DFT results

clean Rh(111) surface, reaction MoO2Cl2 → MoO2Cl* + Cl* at a full inhibitor layer of butanethiol (bound by BuSH → C4H9S* + ½ H2; 7.0 per nm²), A = 0.99 nm² per cell by r2SCAN+rVV10 (remark: an inhibitor lifts off the surface, over an unknown barrier; an unconfirmed saddle; includes a rearrangement of the surface; r2SCAN+rVV10's magnetism here may be an artefact; the inhibitors move aside, over an unknown barrier) => reacting Mo–Cl bond distance at the saddle point 2.96 Å, reacting Cl–Rh bond distance at the saddle point 5.91 Å